* bare, unpassivated (110) RuAl, surface Ru atom (bonded to 6 Al and 4 Ru, and to Br of the adsorbate; level with the adsorbate-free surface's top heavy atom; one of 3 alike) beside reacted SiBr4 (split into BrSi (on Ru), 2 × Br (on Al and Ru) and Br (on Ru)), adsorbed at a surface density of 1.00 × 10¹⁴ per cm²: r²SCAN+rVV10 (remark: other products may be lower) Ru-Al bond length (min) 2.55 angstrom, length of the longest ruthenium–aluminum bond 2.62 angstrom, length of the shortest ruthenium–ruthenium bond 2.96 angstrom, max. Ru-Ru bond distance 3.02 angstrom, distance from surface Ru to the bonded Br atom of the adsorbate 2.54 angstrom